Computed values

Task: estimate the r2SCAN result for rock-salt ZrN (space group Fm-3m).
Answer: RMS Fermi velocity vF,rms 10.59 10⁵ m/s, a-axis plasma frequency 8.93 eV, b-axis plasma frequency 8.93 eV and c-axis plasma energy ħω_p 8.93 eV

Q: What does HSE06 give for CuZnAlWN4 (space group I-4)?
A: The average volume per atom is 11.7 Å^3/atom.

Q: What does r²SCAN with the gap of HSE06, with independent particles give for RuBeSi (space group Fdd2)?
A: The maximum refractive index over all polarization directions at a wavelength of 1550 nm is 4.48.

Q: What does r²SCAN+rVV10 give for BiNbO4 (space group P2/c)?
A: The magnetization M is 0.00 μ_B/atom.

Q: What does r2SCAN give for TiPd5Hg2 (space group P4/mmm)?
A: The ρ_calc is 12.66 g/cc, the signed distance to the hull of all other phases (positive above) is 53 meV atom⁻¹, the cohesive energy (E_coh) is 3.65 eV atom⁻¹ and the electronic DOS g(EF) is 0.21 per eV per atom.

Task: estimate the HSE06 result for MgZn4O5 (space group P3m1).
Answer: calculated energy band gap 2.72 eV
In experiments on Zn0.8Mg0.2O (alloy, wurtzite, P63mc), the optical gap is 3.75 eV (film, 300 K, nominal composition, Mg fraction 0.1725 by EDX, Tauc plot of absorption).

Task: estimate the r²SCAN+rVV10 result for (SF3)(BF4) (space group P6_3mc).
Answer: formation energy per atom -2.37 eV atom⁻¹
In the lab, (SF3)(BF4) (phase not stated) shows a formation enthalpy of -2025 kJ/mol, or -2.332 eV/atom (298 K).

Q: What does r²SCAN+rVV10 give for InO(NO3) (space group P2/c)?
A: The average volume per atom is 12.5 Å^3/atom.

Task: estimate the r2SCAN result for Mg3Cd4SnTe8 (space group R3m).
Answer: ion-clamped dielectric constant 7.28

Q: What does r²SCAN+D4 give for LiAgSe (space group P6_3/mmc)?
A: The magnetization M is 0.00 μ_B/atom.

Task: estimate the r²SCAN+rVV10 result for GePo (space group P213).
Answer: formation energy per atom 0.11 eV atom⁻¹

Task: estimate the r2SCAN result for MgZnO2 (space group R-3m) (temperature: 300, grain: 20).
Answer: largest principal value of the r2SCAN BTE lattice thermal conductivity tensor at 300 K 12.29 W m-1 K-1, direction-averaged phonon thermal conductivity of the isotopically pure crystal at 300 K from the Boltzmann transport equation with r2SCAN 11.83 W m-1 K-1, τ_4ph⁻¹/τ_tot⁻¹ for heat-carrying modes (r2SCAN-BTE, T = 300 K) 11.0 %, Λ50 at 300 K (phonon BTE, r2SCAN) 16.5 nm, a-axis lattice thermal conductivity at 300 K (r2SCAN, phonon BTE) 12.29 W m-1 K-1 and r2SCAN lattice thermal conductivity κL in the b direction at 300 K from the phonon Boltzmann equation 12.29 W m-1 K-1

Task: estimate the PBEsol result for a (101) slab of Nb2Tc2C3 (space group C2/m).
Answer: surface energy γ 2.17 J/m²

Q: What does r²SCAN+rVV10 give for Sr4PbTe5 (space group R-3m)?
A: The average volume per atom is 36.5 Å^3/atom.

Q: What does r²SCAN+U give for CaMnO3 (space group Pnma)?
A: The maximum local magnetic moment is 2.53 μB, the saturation magnetic polarisation Js is 0.00 T and the lowest energy among non-FM spin configurations, referenced to FM is -20 meV per magnetic atom.
Experimentally, CaMnO3 (Pnma) has an ordered moment of 2.6 μB (perovskite, for Mn, neutron diffraction).

Q: What does strained cells' stresses (r²SCAN+rVV10) give for Sr2HgAs2 (space group Cmc2_1)?
A: The longitudinal modulus used as AMSET input is 79 GPa.